Compound; System; Functional; Result
gaseous Hf(EtCp)(NMe2)2; name: bis(dimethylamido)(ethylcyclopentadienyl)hafnium; ωB97X-D3(BJ); "q_Hirshfeld(Hf) 0.46 e; sum of Hirshfeld atomic charges over the ethylcyclopentadienyl ligand -0.08 e; least positive Hirshfeld partial charge on a dimethylamido (NMe2) ligand -0.20 e; maximum Hirshfeld charge among the dimethylamido ligands -0.18 e; Hirshfeld N_α − N_β for the Hf atom 0.81; Hirshfeld spin population on the ethylcyclopentadienyl ligand 0.14"
gaseous Hf(NH2)3; name: triamidohafnium; ωB97X-D3(BJ); "q_Hirshfeld(Hf) 0.58 e; stockholder (Hirshfeld) charge on each amido group -0.19 e; Hirshfeld N_α − N_β for the Hf atom 0.94; Hirshfeld spin population per amido ligand 0.02"
gaseous HfH3⁺; singlet, cation of: hafnium trihydride; ωB97X-D3(BJ); "q_Hirshfeld(Hf) 1.30 e; partial charge per H atom (Hirshfeld) -0.10 e"
gaseous HfCl3(OCH2CF3); name: trichloro(2,2,2-trifluoroethoxo)hafnium; ωB97X-D3(BJ); "q_Hirshfeld(Hf) 0.72 e; partial charge per Cl atom (Hirshfeld) -0.19 e; Hirshfeld charge on the 2,2,2-trifluoroethoxo ligand -0.16 e"